Simulation summary

Q: What does MGGAC give for Sn2Pb5Si (space group Pmm2)?
A: The density of states within about 0.2 eV of the Fermi energy is 0.168 states/eV per atom.

Q: What does r2SCAN+D3(BJ) give for triclinic C<sub>20</sub>H<sub>16</sub>Br<sub>2</sub> (space group P-1, triclinic) (under biaxial strain of -0.8% in the (001) plane)?
A: The strain energy E<sub>s</sub> is 0.106 meV/atom and the average of the two in-plane principal stresses (tension taken as positive) is -0.191 GPa.

Q: What does r2SCAN give for monoclinic CaTiF<sub>5</sub> (space group C2/c, monoclinic)?
A: The max. atomic spin moment m<sub>s</sub> is 0.756 μB.

Task: estimate the r2SCAN result for orthorhombic Co4 Ir2 Mo1 W1 (space group Amm2, No. 38) (+0.5% (001) biaxial strain).
Answer: net magnetic moment μ 0.4 Bohr magnetons per atom